LaSb5O12 (R-3m), Pb_Sb center (6-fold site), 1/10 substitution by r2SCAN+rVV10 -> substitution energy 4.38 eV
inverse Heusler CoFe2Ge, Pd_Co center, 1/8 substitution by SevenNet-l3i5 (machine-learned potential) -> substitution energy 0.19 eV
B2 RuV, Ge_V center, 1/16 substitution by PET-OMat-S (machine-learned potential) -> substitution energy -0.89 eV
CoMg (Fd-3m), Mn_Co center (site 1 of 2), 1/12 substitution by DFT-PBEsol (remark: doubtful) -> substitution energy -0.18 eV
chalcopyrite CdSnP2 (I-42d), W substituting for Sn, 1 in 8 by r2SCAN+rVV10 -> substitution energy 1.65 eV
Ga6Ge5 (R-3c), Pb_Ga center, 1/36 substitution by DFT-PBEsol (remark: doubtful) -> substitution energy 0.97 eV
MnP-type tungsten phosphide, Br_P center, 1/16 substitution by DFT (r2SCAN) -> substitution energy 4.02 eV
Sc5Ge3 (P63/mcm), Lu_Sc center (8-fold site), 1/20 substitution by PET-OMat-S (machine-learned potential) -> substitution energy 0.27 eV
InAu2Bi (Pmmn), Pb substituting for In, 1 in 8 by SevenNet-l3i5 (machine-learned potential) (remark: doubtful: it relaxed to a cell whose proportions differ from the given one's by over 8%) -> substitution energy 0.44 eV
Zn5HgSe3Te3 (P3m1), P_Se center (site 2 of 3), 1/12 substitution by PET-MAD-S 1.6 (machine-learned potential) -> substitution energy 1.57 eV
AlCuCr (P4/nmm), Cd_Al center, 1/8 substitution by DFT (r2SCAN) -> substitution energy 1.64 eV
RbF2 (I4/mmm), Cs_Rb center, 1/8 substitution by DFT (r2SCAN) -> substitution energy -0.23 eV
SnCuSb (F-43m), Cd_Cu center, 1/8 substitution by r2SCAN+rVV10 (remark: doubtful) -> substitution energy 0.54 eV
Al3GaP2Sb2 (Amm2), In_Ga center, 1/4 substitution by PBEsol+D3 (remark: doubtful: it includes the strain energy of another functional's geometry) -> substitution energy 0.22 eV
Au6Pd (P4/mmm), Cd_Au center (10-fold site), 1/24 substitution by DFT (r2SCAN) -> substitution energy -0.82 eV
GaPdY2 (P21/m), Au_Pd center, 1/8 substitution by DFT-PBEsol -> substitution energy 0.00 eV
karrooite (magnesium dititanate), Zn_Ti center, 1/12 substitution by hybrid DFT (HSE06) -> substitution energy 10.22 eV
Pd3B (Pnma), Co_Pd center (14-fold site), 1/24 substitution by PET-OMat-S (machine-learned potential) -> substitution energy 0.93 eV
CdMgSe2 (P-4m2), P_Se center, 1/16 substitution by hybrid DFT (HSE06) -> substitution energy 2.91 eV
cotunnite HfO2 (Pnma), Ag substituting for Hf, 1 in 8 by r2SCAN+D3(BJ) -> substitution energy 13.20 eV
Zr2Ni2GeSb (Fdd2), Hf substituting for Zr, 1 in 8 by DFT-PBEsol -> substitution energy 0.23 eV
NiBF5 (C2/c), Cl_F center (site 1 of 3), 1/20 substitution by r2SCAN+rVV10 (remark: not the ground state; doubtful: the cell isn't fully relaxed) -> substitution energy 2.10 eV
Al2Ga3BAs6 (P1), Cd_Al center (site 1 of 2), 1/4 substitution by MS1 (remark: doubtful: it includes the strain energy of another functional's geometry) -> substitution energy 1.82 eV
β-silicon nitride (P63/m), Ag_Si center, 1/18 substitution by DFT (LDA) (remark: doubtful: it includes the strain energy of another functional's geometry) -> substitution energy 10.22 eV
NiNbHfGe2 (C2/m), W_Hf center, 1/6 substitution by DFT-PBEsol -> substitution energy 2.38 eV
Ca5Ge3 (I4/mcm), Si_Ge center (8-fold site), 1/12 substitution by MS-PBEl (remark: doubtful: it includes the strain energy of another functional's geometry) -> substitution energy 0.51 eV
MoTiCN (P-3m1), Zr_Ti center (next to 6 N), 1/8 substitution by hybrid DFT (HSE06) -> substitution energy 0.59 eV
HfV8Mo3 (P3m1), Mn substituting for V (site 4 of 4), 1 in 24 by r2SCAN+rVV10 -> substitution energy -0.04 eV
AgMgSe2O6 (C2/m), Bi_Se center, 1/6 substitution by hybrid DFT (HSE06) (remark: doubtful: the cell isn't fully relaxed) -> substitution energy 0.84 eV
zinc aluminate spinel, Se_O center, 1/16 substitution by MACE-MPA-0 (machine-learned potential) -> substitution energy 6.18 eV
W4HfO12 (I4/mmm), Mo_W center, 1/16 substitution by PET-OMAD-S (machine-learned potential) -> substitution energy 0.20 eV
AlIr3V2 (P4/mmm), In_Al center, 1/4 substitution by PET-OMat-S (machine-learned potential) -> substitution energy 2.38 eV